Simulation summary

Calculations on Rb2InLaS4 (space group P2/m) with r²SCAN yield a hole mass (harmonic mean over directions) of 0.720 m_e. With PET-OMat-S (machine-learned potential), we obtain for Hf4RuAlC2 (space group P-6m2, No. 187) a lowest optical phonon at the zone centre (negative if imaginary) of 43.67 cm⁻¹. With r²SCAN, we obtain for ZnCd2C3N6 (space group C2/m, No. 12) (+2% biaxial strain in the (010) plane) a lattice constant a of 6.086 Å, a lattice constant b of 10.14 Å, a lattice constant c of 5.277 Å, a density of 4.531 g/cm³, a mean distance to the nearest neighbour of 1.500 Å and a shortest distance from Cd to its first shell of neighbours of 2.365 Å. With LDA, we obtain for HfNi4Au (space group F-43m, No. 216) a volume of 12.3 Å³ per atom.